DFT results

ωB97M-V/SMD//B3LYP-D4 with no outer waters predicts that the uncharged aqueous species [Ba(C$_2$H$_6$O$_7$P$_2$)(H$_2$O)$_7$] (tricapped trigonal prismatic, singlet, ligand bound by 2 phosphoryl O, protonated at alcohol O and phosphoryl O ×2; ligand, in any protonation state: 1-hydroxyethane-1,1-diphosphonate) has an intrinsic atomic orbital charge on Ba of 1.81 e, an intrinsic atomic orbital charge on the 1-hydroxyethane-1,1-diphosphonate ligand of -1.75 e, a mean intrinsic atomic orbital charge per water ligand of -0.01 e and an intrinsic atomic orbital charge on the most positive H of 0.430 e.